DFT results

Formula	Symmetry	Case	measured	Method	Remark	Result
Mo5B3	I4/mcm, #140	-	-	r2SCAN	-	shear modulus 179 GPa; Young modulus 450 GPa
Y32AlN32	P-43m	no spin	-	r2SCAN	-	average volume per atom 14.6 Å3/atom
Mo6GaGe (312)	Pm-3, #200	-	-	r2SCAN	-	surface energy per unit area 2.85 J/m²
Pd5InAl2	Cmmm, #65	-	-	r2SCAN, harmonic	-	lowest zone-centre optical mode frequency calculated with r2SCAN (negative if imaginary) 33 cm-1; max. phonon frequency at q = 0 (r2SCAN, without NAC) 239 cm-1; r2SCAN minimum phonon frequency ω_min over cell-doubling modes (< 0 if imaginary) 18 cm-1; largest imaginary phonon frequency (r2SCAN, given as negative, 0 if none) 0 cm-1; ω_max (r2SCAN) 269 cm-1; mode-averaged phonon frequency ω_avg from the r2SCAN meta-GGA 155 cm-1
MnNi4Zn3	P4/mmm	-	-	r2SCAN	-	E_form -0.25 eV atom⁻¹
HfNi4Au (110)	F-43m, #216	no spin	-	r2SCAN	-	work function φ 4.31 eV
Ti2IrGa3	P63/mmc, #194	-	-	r2SCAN	-	E_form -0.60 eV atom⁻¹
AgIn2SbTe2	I-4m2, #119	start: HSE06	-	G₀W₀@HSE06	-	minimum direct energy gap E_g from HSE06-based G₀W₀ 0.63 eV; G0W0 offset of the lowest direct gap above the band gap (HSE06 starting point) 0.00 eV
CeNb2N4	Cmcm, #63	-	-	r2SCAN	the magnetic order is undecided	net magnetic moment μ 0.07 μB per atom
Ba2GeAs2	P21/c, #14	-	-	r2SCAN+rVV10	-	calculated energy gap 0.67 eV
In12IrV3O28	Cm	-	-	r2SCAN	-	calculated energy gap 0.34 eV
CdZnSn2As4	I-4, #82	-	-	HSE06	-	calculated direct gap E_g^dir 0.51 eV
Ti3Cu4Ga4	Immm, #71	-	-	r2SCAN	-	bulk elastic modulus 135 GPa
Fe3Ga2	R-3m	-	-	r2SCAN	-	net magnetic moment μ 1.31 μB per atom
Ba2Cu2O3 (111)	C2/m, #12	-	-	r2SCAN	-	IP 3.48 eV
Sc4PtGe3	Pmm2, #25	-	-	r2SCAN	-	shear modulus 50 GPa; Young modulus 129 GPa
pyrochlore Sc2Si2O7	Fd-3m	-	-	G₀W₀@r2SCAN	-	calculated G₀W₀ gap 6.77 eV
Ag4Sn	I4/m	-	-	r2SCAN+rVV10	-	Wulff shape elongation 1.02; flatness of the equilibrium crystal shape 1; area-averaged γ of the equilibrium crystal shape (ECS) 1.037 J/m²; energy of formation for a particle 5 nanometres in size 0.159 eV atom⁻¹; particle sphericity from the Wulff construction 0.95
ScMgIr2	P4/mmm, #123	-	-	r2SCAN	-	bulk elastic modulus 168 GPa
cubic perovskite KUO3	-	-	formation enthalpy -1522.9 kJ/mol (powder, 298.15 K, solution calorimetry)	r2SCAN	-	E_form -3.20 eV atom⁻¹
Pd2CuAl4	P4/mmm, #123	-	-	r2SCAN+rVV10	-	calculated energy gap 0.00 eV
InAl2As3	Cc, #9	-	-	r2SCAN+rVV10	-	E_form -0.52 eV atom⁻¹
BaLaAgTe3 (011)	Cmcm, #63	-	-	r2SCAN	-	surface energy per unit area 0.37 J/m²
1T-Nb2CS2	P-3m1	(0001) surface	-	vdW-DF-cx	-	surface energy per unit area 0.21 J/m²
Hf3Sb	I-4, #82	-	-	r2SCAN	-	shear modulus 57 GPa; Young modulus 147 GPa
Ho3HfRh4	P4/mmm, #123	-	-	r2SCAN	-	E_form -0.97 eV atom⁻¹
Ca3Bi2O7	Cmc21	-	-	r2SCAN+rVV10	-	net magnetic moment μ 0.00 μB per atom
La5Os2O12	C2/m	-	-	r2SCAN	-	net magnetic moment μ 0.00 μB per atom
ZnBe3Te4	I-42m, #121	V_Zn^{0} defect, Zn-rich	-	r2SCAN+rVV10	-	E_form 2.67 eV
PtSiSb	Pbca, #61	-	-	a search for surface states (r2SCAN)	a narrow gap among heavy atoms, without spin-orbit coupling	calculated total in-gap energy width of surface states 0.21 eV
Zr2Ni3Si	P63/mmc, #194	-	-	PBEsol	-	E_form -0.69 eV atom⁻¹
CdZnGe2P4	I-4, #82	C_i defect	-	the study of a defect in HSE06 (with r2SCAN's lattice and size correction)	-	HSE06 donor charge transition level below the conduction band minimum 1.05 eV; deepest defect level from the nearest band edge (HSE06) 0.84 eV